Calculated properties

crystal, case, method, remark, result
gaseous Mo(CO)5, name: pentacarbonylmolybdenum, G0W0@ωB97X-D3(BJ)//ωB97X-D3(BJ), not checked against measurements, "electron binding energy of occupied level 1, numbered downward from the highest with degenerate levels taken together 8.2 eV; electron binding energy of occupied level 2, numbered downward from the highest with degenerate levels taken together 13.9 eV; electron binding energy of occupied level 3, numbered downward from the highest with degenerate levels taken together 14.5 eV; electron binding energy of occupied level 4, numbered downward from the highest with degenerate levels taken together 15.1 eV; electron binding energy of occupied level 5, numbered downward from the highest with degenerate levels taken together 15.7 eV; electron binding energy of occupied level 6, numbered downward from the highest with degenerate levels taken together 16.1 eV"
gaseous Al(acac)3, name: tris(acetylacetonato)aluminium, G0W0@ωB97X-D3(BJ)//ωB97X-D3(BJ), -, "electron binding energy of occupied level 1, numbered downward from the highest with degenerate levels taken together 8.4 eV"
gaseous Hdmae, name: 2-dimethylaminoethanol, G0W0@ωB97X-D3(BJ)//ωB97X-D3(BJ), -, "electron binding energy of occupied level 1, numbered downward from the highest with degenerate levels taken together 9.1 eV; electron binding energy of occupied level 2, numbered downward from the highest with degenerate levels taken together 10.5 eV; electron binding energy of occupied level 3, numbered downward from the highest with degenerate levels taken together 12.0 eV; electron binding energy of occupied level 4, numbered downward from the highest with degenerate levels taken together 12.9 eV; electron binding energy of occupied level 5, numbered downward from the highest with degenerate levels taken together 13.2 eV; electron binding energy of occupied level 6, numbered downward from the highest with degenerate levels taken together 13.5 eV"
gaseous MoF4(OH), name: tetrafluoro(hydroxo)molybdenum, G0W0@ωB97X-D3(BJ)//ωB97X-D3(BJ), not checked against measurements, "electron binding energy of occupied level 1, numbered downward from the highest with degenerate levels taken together 10.2 eV; electron binding energy of occupied level 2, numbered downward from the highest with degenerate levels taken together 14.0 eV; electron binding energy of occupied level 3, numbered downward from the highest with degenerate levels taken together 14.0 eV; electron binding energy of occupied level 4, numbered downward from the highest with degenerate levels taken together 14.3 eV; electron binding energy of occupied level 5, numbered downward from the highest with degenerate levels taken together 14.7 eV; electron binding energy of occupied level 6, numbered downward from the highest with degenerate levels taken together 14.9 eV"
gaseous SiCl2(OMe2), name: dichloro(dimethyl ether)silicon, G0W0@ωB97X-D3(BJ)//ωB97X-D3(BJ), -, "electron binding energy of occupied level 1, numbered downward from the highest with degenerate levels taken together 8.7 eV; electron binding energy of occupied level 2, numbered downward from the highest with degenerate levels taken together 10.9 eV; electron binding energy of occupied level 3, numbered downward from the highest with degenerate levels taken together 11.3 eV; electron binding energy of occupied level 4, numbered downward from the highest with degenerate levels taken together 11.6 eV; electron binding energy of occupied level 5, numbered downward from the highest with degenerate levels taken together 12.1 eV; electron binding energy of occupied level 6, numbered downward from the highest with degenerate levels taken together 12.3 eV"
gaseous WClBr, name: bromochlorotungsten, G0W0@ωB97X-D3(BJ)//ωB97X-D3(BJ), not checked against measurements; a ground state's spin is unsure, "electron binding energy of occupied level 1, numbered downward from the highest with degenerate levels taken together 8.1 eV; electron binding energy of occupied level 2, numbered downward from the highest with degenerate levels taken together 9.2 eV; electron binding energy of occupied level 3, numbered downward from the highest with degenerate levels taken together 9.4 eV; electron binding energy of occupied level 4, numbered downward from the highest with degenerate levels taken together 11.1 eV; electron binding energy of occupied level 5, numbered downward from the highest with degenerate levels taken together 11.5 eV; electron binding energy of occupied level 6, numbered downward from the highest with degenerate levels taken together 12.0 eV"
gaseous GeF(OH)3, name: fluorotrihydroxygermane, G0W0@ωB97X-D3(BJ)//ωB97X-D3(BJ), -, "electron binding energy of occupied level 1, numbered downward from the highest with degenerate levels taken together 12.7 eV; electron binding energy of occupied level 2, numbered downward from the highest with degenerate levels taken together 13.1 eV; electron binding energy of occupied level 3, numbered downward from the highest with degenerate levels taken together 13.8 eV; electron binding energy of occupied level 4, numbered downward from the highest with degenerate levels taken together 14.3 eV; electron binding energy of occupied level 5, numbered downward from the highest with degenerate levels taken together 15.5 eV; electron binding energy of occupied level 6, numbered downward from the highest with degenerate levels taken together 17.2 eV"
gaseous B2H6, name: diborane, G0W0@ωB97X-D3(BJ)//ωB97X-D3(BJ), -, "electron binding energy of occupied level 1, numbered downward from the highest with degenerate levels taken together 12.4 eV; electron binding energy of occupied level 2, numbered downward from the highest with degenerate levels taken together 13.6 eV; electron binding energy of occupied level 3, numbered downward from the highest with degenerate levels taken together 14.1 eV; electron binding energy of occupied level 4, numbered downward from the highest with degenerate levels taken together 14.9 eV; electron binding energy of occupied level 5, numbered downward from the highest with degenerate levels taken together 16.3 eV"
gaseous Ir(thd)(CO), "name: carbonyl(2,2,6,6-tetramethyl-3,5-heptanedionato)iridium", G0W0@ωB97X-D3(BJ)//ωB97X-D3(BJ), not checked against measurements, "electron binding energy of occupied level 1, numbered downward from the highest with degenerate levels taken together 7.4 eV; electron binding energy of occupied level 2, numbered downward from the highest with degenerate levels taken together 7.7 eV; electron binding energy of occupied level 3, numbered downward from the highest with degenerate levels taken together 8.2 eV; electron binding energy of occupied level 4, numbered downward from the highest with degenerate levels taken together 8.8 eV; electron binding energy of occupied level 5, numbered downward from the highest with degenerate levels taken together 9.3 eV; electron binding energy of occupied level 6, numbered downward from the highest with degenerate levels taken together 10.5 eV"
gaseous BEt2Cl, name: chlorodiethylborane, G0W0@ωB97X-D3(BJ)//ωB97X-D3(BJ), -, "electron binding energy of occupied level 1, numbered downward from the highest with degenerate levels taken together 10.6 eV; electron binding energy of occupied level 2, numbered downward from the highest with degenerate levels taken together 11.9 eV; electron binding energy of occupied level 3, numbered downward from the highest with degenerate levels taken together 11.9 eV; electron binding energy of occupied level 4, numbered downward from the highest with degenerate levels taken together 12.2 eV; electron binding energy of occupied level 5, numbered downward from the highest with degenerate levels taken together 12.7 eV; electron binding energy of occupied level 6, numbered downward from the highest with degenerate levels taken together 13.0 eV"
gaseous SiH3(OAc), name: (acetato)silane, G0W0@ωB97X-D3(BJ)//ωB97X-D3(BJ), -, "electron binding energy of occupied level 1, numbered downward from the highest with degenerate levels taken together 11.0 eV; electron binding energy of occupied level 2, numbered downward from the highest with degenerate levels taken together 12.0 eV; electron binding energy of occupied level 3, numbered downward from the highest with degenerate levels taken together 12.6 eV; electron binding energy of occupied level 4, numbered downward from the highest with degenerate levels taken together 13.0 eV; electron binding energy of occupied level 5, numbered downward from the highest with degenerate levels taken together 13.5 eV; electron binding energy of occupied level 6, numbered downward from the highest with degenerate levels taken together 14.5 eV"
gaseous BMeCl, name: chloro(methyl)boron, G0W0@ωB97X-D3(BJ)//ωB97X-D3(BJ), not checked against measurements, "electron binding energy of occupied level 1, numbered downward from the highest with degenerate levels taken together 8.3 eV; electron binding energy of occupied level 2, numbered downward from the highest with degenerate levels taken together 12.2 eV; electron binding energy of occupied level 3, numbered downward from the highest with degenerate levels taken together 12.6 eV; electron binding energy of occupied level 4, numbered downward from the highest with degenerate levels taken together 12.8 eV; electron binding energy of occupied level 5, numbered downward from the highest with degenerate levels taken together 13.6 eV; electron binding energy of occupied level 6, numbered downward from the highest with degenerate levels taken together 13.9 eV"